We ran r²SCAN on PtAuF₆ (space group Cmcm, No. 63) and found that its V/N is 14.6 Å³ per atom.

When NiPtO₂ (space group R-3m, No. 166) is calculated with r²SCAN, the V/N is 10.6 Å³ per atom.

We ran r2SCAN+rVV10 on CsCd₂TlP₂ (space group P4/nmm, No. 129) and found that its V/N is 26.8 Å³ per atom.

When Mg2SnP2Te (space group Cmc21) is calculated with r2SCANh, the V/N is 27.3 Å³ per atom.